Calculated properties

RPBE//r2SCAN+rVV10 run on Cu(111) + 18.2 H/nm² (adsorbed on the bare surface), removal of one surface atom as Cu(g), 0.66 nm² supercell (remark: not checked against measurements; an upper bound) finished: energy cost of removal at the easiest site found, with any ligands abstracted from the surface = 3.87 eV
rev-vdW-DF2//r2SCAN+rVV10 run on Al(110) + 8.9 F/nm² (adsorbed on the bare surface), removal of one surface atom as AlF(g), 0.90 nm² supercell (remark: not checked against measurements; a rebuilt layer, which a real surface needn't reach; an upper bound) finished: energy cost of removal at the easiest site found, with any ligands abstracted from the surface = 2.40 eV
RPBE//r2SCAN+rVV10 run on 4H-SiC(0001), with one H on each top Si atom, after adsorbing 6.1 HCl per nm², removal of one surface atom as CCl4(g), 0.98 nm² supercell (remark: not checked against measurements; a rebuilt layer, which a real surface needn't reach; an upper bound; on the hexagonally stacked one of this polytype's two terraces) finished: energy cost of removal at the easiest site found, with any ligands abstracted from the surface = 6.48 eV
rev-vdW-DF2//r2SCAN+rVV10 run on initially bare wurtzite ZnO(10-10), after adsorbing 3.0 HF per nm², removal of one surface atom as ZnF2(g), 1.34 nm² cell (remark: not checked against measurements; an upper bound) finished: energy cost of removal at the easiest site found, with any ligands abstracted from the surface = 3.16 eV
r2SCAN+rVV10 run on HF-covered Si(111):H (one H atop each top-layer Si atom, 5.2 adsorbed HF per nm²), removal of one surface atom as SiF4(g), 1.15 nm² supercell (remark: not checked against measurements; a rebuilt layer, which a real surface needn't reach; an upper bound) finished: energy cost of removal at the easiest site found, with any ligands abstracted from the surface = 0.15 eV
rev-vdW-DF2//r2SCAN+rVV10 run on Pd(111) + 3.8 H/nm² (adsorbed on the bare surface), removal of one surface atom as Pd(g), 0.79 nm² supercell (remark: not checked against measurements; an upper bound; its electronic state is in doubt; r2SCAN+rVV10's magnetism here may be an artefact) finished: energy cost of removal at the easiest site found, with any ligands abstracted from the surface = 5.04 eV
rev-vdW-DF2//r2SCAN+rVV10 run on initially bare Ge(100), with buckled dimers (p(2×2)), after adsorbing 1.6 HCl per nm², removal of one surface atom as GeCl(g), 1.28 nm² cell (remark: not checked against measurements; an upper bound) finished: energy cost of removal at the easiest site found, with any ligands abstracted from the surface = 4.21 eV
rev-vdW-DF2//r2SCAN+rVV10 run on Mo(110) + 1.2 Br/nm² (adsorbed on the bare surface), removal of one surface atom as Mo(g), 0.84 nm² supercell (remark: not checked against measurements; an upper bound) finished: energy cost of removal at the easiest site found, with any ligands abstracted from the surface = 7.90 eV
r2SCAN+rVV10 run on rearranged OH-terminated amorphous InGaZnO4 after adsorption of 5.2 HCl/nm², removal of one surface atom as H2O(g), 1.16 nm² supercell (remark: not checked against measurements; a rebuilt layer, which a real surface needn't reach; an upper bound; one patch of a glass that a learned potential made) finished: energy cost of removal at the easiest site found, with any ligands abstracted from the surface = 0.80 eV
RPBE//r2SCAN+rVV10 run on Si0.5Ge0.5(100)-(2×1), with one H on each dimer atom, after adsorbing 4.9 HF per nm², removal of one surface atom as SiF3(g), 1.23 nm² cell (remark: not checked against measurements; a rebuilt layer, which a real surface needn't reach; an upper bound; one random arrangement of the alloy) finished: energy cost of removal at the easiest site found, with any ligands abstracted from the surface = 2.47 eV
RPBE//r2SCAN+rVV10 run on bare RuAl(110) following bromine adsorption, 1.0 × 10¹⁴ cm⁻² Br added, removal of one surface atom as Ru(g), 1.00 nm² supercell (remark: not checked against measurements; an upper bound; r2SCAN+rVV10's magnetism here may be an artefact) finished: energy cost of removal at the easiest site found, with any ligands abstracted from the surface = 6.57 eV
RPBE//r2SCAN+rVV10 run on SiO2(0001) α-quartz slab, initially clean with siloxane termination, following replacement of oxygen by fluorine (7.0 O nm⁻², 2 F for each), removal of one surface atom as SiF4(g), 1.44 nm² supercell (remark: not checked against measurements; a rebuilt layer, which a real surface needn't reach; an upper bound) finished: energy cost of removal at the easiest site found, with any ligands abstracted from the surface = 0.67 eV
r2SCAN+rVV10 run on monolayer MoS2, after replacing 5.7 S per nm² by 2 O each, removal of one surface atom as MoO3(g), 1.40 nm² cell (remark: not checked against measurements; a rebuilt layer, which a real surface needn't reach; an upper bound) finished: energy cost of removal at the easiest site found, with any ligands abstracted from the surface = 6.53 eV
rev-vdW-DF2//r2SCAN+rVV10 run on initially bare Ag(111), after adsorbing 3.5 I per nm², removal of one surface atom as AgI(g), 0.86 nm² cell (remark: not checked against measurements; an upper bound) finished: energy cost of removal at the easiest site found, with any ligands abstracted from the surface = 3.34 eV
rev-vdW-DF2//r2SCAN+rVV10 run on initially bare GaAs(110), after adsorbing 5.9 Cl per nm², removal of one surface atom as GaCl(g), 1.35 nm² cell (remark: not checked against measurements; a rebuilt layer, which a real surface needn't reach; an upper bound) finished: energy cost of removal at the easiest site found, with any ligands abstracted from the surface = 1.93 eV
r2SCAN+rVV10 run on initially clean monoclinic HfO2(-111) with 6.9 HBr per nm² adsorbed, removal of one surface atom as HfBr4(g), 1.31 nm² supercell (remark: not checked against measurements; a rebuilt layer, which a real surface needn't reach; an upper bound) finished: energy cost of removal at the easiest site found, with any ligands abstracted from the surface = 3.99 eV
rev-vdW-DF2//r2SCAN+rVV10 run on W(110) + 7.1 Cl/nm² (adsorbed on the bare surface), removal of one surface atom as W(g), 0.85 nm² supercell (remark: not checked against measurements; an upper bound) finished: energy cost of removal at the easiest site found, with any ligands abstracted from the surface = 9.35 eV
HSE06//r2SCAN+rVV10 run on fluorinated bixbyite In2O3(111), with 3.4 bridging F per nm², after replacing 2.3 O per nm² by 2 F each, removal of one surface atom as InF3(g), 1.78 nm² supercell (remark: not checked against measurements; a rebuilt layer, which a real surface needn't reach; an upper bound) finished: energy cost of removal at the easiest site found, with any ligands abstracted from the surface = 4.43 eV
RPBE//r2SCAN+rVV10 run on F-covered diamond(100) at 7.9 F atoms/nm², starting from the clean (2×1) symmetric-dimer surface, removal of one surface atom as CF(g), 1.01 nm² supercell (remark: not checked against measurements; an upper bound; its electronic state is in doubt; r2SCAN+rVV10's magnetism here may be an artefact) finished: energy cost of removal at the easiest site found, with any ligands abstracted from the surface = 7.76 eV
HSE06//r2SCAN+rVV10 run on hydroxylated (0001) face of hexagonal-phase La2O3 in a rearranged configuration with OH, after exchanging 10.0 OH per square nanometer for fluorine, removal of one surface atom as LaF3(g), 1.20 nm² supercell (remark: not checked against measurements; a rebuilt layer, which a real surface needn't reach; an upper bound) finished: energy cost of removal at the easiest site found, with any ligands abstracted from the surface = 4.93 eV
HSE06//r2SCAN+rVV10 run on clean (10-10) surface of GaN following HF adsorption to a coverage of 3.0 molecules/nm², removal of one surface atom as NH3(g), 0.99 nm² supercell (remark: not checked against measurements; an upper bound) finished: energy cost of removal at the easiest site found, with any ligands abstracted from the surface = 5.84 eV
RPBE//r2SCAN+rVV10 run on hydroxylated (001) surface of anatase TiO2, carrying 4.7 terminal OH per nm², with 4.7 HCl per nm² adsorbed, removal of one surface atom as TiCl4(g), 1.28 nm² supercell (remark: not checked against measurements; an upper bound) finished: energy cost of removal at the easiest site found, with any ligands abstracted from the surface = 1.39 eV
r2SCAN+rVV10 run on hydroxylated β-Ga2O3(010), with 5.8 terminal OH and 5.8 bridging OH per nm², after replacing 8.7 OH per nm² by Br, removal of one surface atom as GaBr3(g), 1.37 nm² cell (remark: not checked against measurements; a rebuilt layer, which a real surface needn't reach; an upper bound) finished: energy cost of removal at the easiest site found, with any ligands abstracted from the surface = 1.15 eV
r2SCAN+rVV10 run on otherwise bare NiSi(010) slab (Pnma, with b the smallest lattice parameter) carrying 7.1 I adatoms per nm², removal of one surface atom as SiI4(g), 1.13 nm² supercell (remark: not checked against measurements; a rebuilt layer, which a real surface needn't reach; an upper bound; the starting surface has a lower form) finished: energy cost of removal at the easiest site found, with any ligands abstracted from the surface = 4.32 eV
rev-vdW-DF2//r2SCAN+rVV10 run on surface-hydroxylated m-ZrO2(-111) having 4.5 bridging hydroxyls (OH) per nm² and then taking up 1.5 HCl/nm², removal of one surface atom as H2O(g), 1.33 nm² supercell (remark: not checked against measurements; a rebuilt layer, which a real surface needn't reach; an upper bound) finished: energy cost of removal at the easiest site found, with any ligands abstracted from the surface = 1.07 eV
rev-vdW-DF2//r2SCAN+rVV10 run on initially bare TiN(100), after adsorbing 1.4 Br per nm², removal of one surface atom as TiBr(g), 0.71 nm² cell (remark: not checked against measurements; an upper bound) finished: energy cost of removal at the easiest site found, with any ligands abstracted from the surface = 8.24 eV
RPBE//r2SCAN+rVV10 run on α-Al2O3(0001) following HCl adsorption on the bare surface to θ = 7.3 nm⁻², removal of one surface atom as H2O(g), 1.37 nm² supercell (remark: not checked against measurements; a rebuilt layer, which a real surface needn't reach; an upper bound) finished: energy cost of removal at the easiest site found, with any ligands abstracted from the surface = 1.57 eV
r2SCAN+rVV10 run on Pt(111) + 11.2 Cl/nm² (adsorbed on the bare surface), removal of one surface atom as PtCl2(g), 0.80 nm² supercell (remark: not checked against measurements; a rebuilt layer, which a real surface needn't reach; an upper bound) finished: energy cost of removal at the easiest site found, with any ligands abstracted from the surface = 2.33 eV
r2SCAN+rVV10 run on initially bare InP(110), after adsorbing 10.9 Cl per nm², removal of one surface atom as PCl3(g), 1.47 nm² cell (remark: not checked against measurements; a rebuilt layer, which a real surface needn't reach; an upper bound) finished: energy cost of removal at the easiest site found, with any ligands abstracted from the surface = 2.42 eV
r2SCAN+rVV10 run on initially bare Ru(10-10), after adsorbing 17.4 O per nm², removal of one surface atom as RuO4(g), 0.92 nm² cell (remark: not checked against measurements; a rebuilt layer, which a real surface needn't reach; an upper bound; r2SCAN+rVV10's magnetism here may be an artefact) finished: energy cost of removal at the easiest site found, with any ligands abstracted from the surface = 6.14 eV
RPBE//r2SCAN+rVV10 run on clean (10-10) surface of AlN following HF adsorption to a coverage of 6.5 molecules/nm², removal of one surface atom as NH3(g), 0.93 nm² supercell (remark: not checked against measurements; an upper bound) finished: energy cost of removal at the easiest site found, with any ligands abstracted from the surface = 5.48 eV